First-principles data

When a vanadium dopant on a Ga site in GaAs (neutral charge state, spin magnetic moment 2 μB) is calculated with PBEsol (partly with r²SCAN force constants) + T-matrix and Boltzmann transport (remark: the same calculation in r2SCAN missed its lab check; leaves out scattering by the defect's spin or reorientation; from a small supercell, whose images affect the defect strongly), the phonon thermal conductivity at 300 K and a defect density of 1 × 10¹⁷ cm⁻³ is 35.9 W/m-K, the phononic thermal conductivity at 300 K with 1 × 10¹⁸ defects per cubic centimeter is 35.8 W/m-K, the lattice thermal conductivity at 300 K for a defect concentration of 1 × 10¹⁹ cm⁻³ is 34.5 W/m-K, the lattice thermal conductivity (LTC) with 1 × 10^20 defects/cm^3 at T = 300 K is 27.3 W/m-K and the κph (T = 300 K, n_def = 1 × 10²¹ cm⁻³) is 14.3 W/m-K.